First-principles data

At the Boltzmann equation in the hybrid HSE06, with Mo's mass set to 127.6 level, double perovskite Ba2MnMoO6 (space group Fm-3m) (temperature: 300, mass of: Mo, mass: 127.6) (remark: without scattering by spins) shows a HSE06 phonon thermal conductivity in the b direction at 300 K from Boltzmann transport theory with one element's mass artificially altered of 3.30 W m⁻¹ K⁻¹ and a κ_ph parallel to c at 300 K from the Peierls–Boltzmann equation at the HSE06 level, with one element assigned a different mass of 3.30 W m⁻¹ K⁻¹. According to Boltzmann equation in the hybrid HSE06, with Sr's mass set to 300, SrV4O10 (space group P-1) (temperature: 300, mass of: Sr, mass: 300.0) (remark: without scattering by spins) has a HSE06 phonon thermal conductivity in the b direction at 300 K from Boltzmann transport theory with one element's mass artificially altered of 2.67 W m⁻¹ K⁻¹ and a κ_ph parallel to c at 300 K from the Peierls–Boltzmann equation at the HSE06 level, with one element assigned a different mass of 1.29 W m⁻¹ K⁻¹. According to Boltzmann equation in the hybrid HSE06, with Ga's mass set to 27, orthorhombic GaTeY2 (space group Cmcm) (temperature: 300, mass of: Ga, mass: 27.0) (remark: without scattering by electrons; metallic, and in good metals electrons carry most of the heat; the lattice part leaves out scattering by electrons, so may be too high) has a HSE06 phonon thermal conductivity in the b direction at 300 K from Boltzmann transport theory with one element's mass artificially altered of 3.96 W m⁻¹ K⁻¹ and a κ_ph parallel to c at 300 K from the Peierls–Boltzmann equation at the HSE06 level, with one element assigned a different mass of 10.02 W m⁻¹ K⁻¹. According to Boltzmann equation in the hybrid HSE06, with V's mass set to 200, tavorite FO4PV (temperature: 300, mass of: V, mass: 200.0) (remark: without scattering by spins) has a HSE06 phonon thermal conductivity in the b direction at 300 K from Boltzmann transport theory with one element's mass artificially altered of 4.29 W m⁻¹ K⁻¹ and a κ_ph parallel to c at 300 K from the Peierls–Boltzmann equation at the HSE06 level, with one element assigned a different mass of 10.79 W m⁻¹ K⁻¹.